Simulation summary

At the rev-vdW-DF2 level, Ir(211) with adsorbed CH2CCH2 shows a nearest-neighbour C_ads–Ir_surf distance of 2.04 angstrom, a maximum C-H bond length within the adsorbate of 1.10 angstrom and a length of the longest C-C bond within the adsorbed species of 1.48 angstrom.